First-principles data

AlLaZn (#44) by PBEsol => density of states within about 0.2 eV of the Fermi level 0.507 states/eV per atom
MgCd4O5 (I-4), -2.25% uniaxial strain along [001] by MACE-MPA-0 (machine-learned potential) (remark: without LO-TO splitting) => highest zone-center phonon frequency 478 cm⁻¹
AlAsB2P2 (#44), -0.5% biaxial strain in the (100) plane by mTASK => computed band gap 0.88 eV
CdS3Te2Zn4 (#160), at 2 GPa by HSE06 => lowest optical phonon at the zone centre (negative if imaginary) 27.83 cm⁻¹
IrNi3Ti2 (#166) by rSCAN => computed band gap 0.00 eV
AsMn2NSr (#63) by SevenNet-l3i5 (machine-learned potential) => formation energy -0.53 eV per atom
CoGe4Ni (#166), at 5 GPa by HSE06 => volume 14.2 Å³ per atom
Ni2ZnZr (#123) by PBEsol => elastic constant C13 147.9 GPa, elastic constant C33 216.9 GPa, elastic constant C44 45.39 GPa, Drude plasma energy (mean over directions) 4.925 eV, Drude plasma energy (in the basal plane) 5.056 eV, Drude plasma energy (along c) 4.653 eV